Simulation summary

Calculations on a (211) slab of kesterite copper magnesium tin selenide with DFT-r2SCAN yield a specific surface energy of 0.48 J/m^2. With DFT-r2SCAN, we obtain for a (01-11) slab of rhombohedral Y2Co17 a specific surface energy of 2.21 J/m^2. Calculations on a (01-15) slab of In3Te2 in No. 166 with r2SCAN+rVV10 yield a specific surface energy of 0.36 J/m^2. With DFT-r2SCAN, we obtain for a (061) slab of Co3Al2B2 in No. 65 a specific surface energy of 1.78 J/m^2.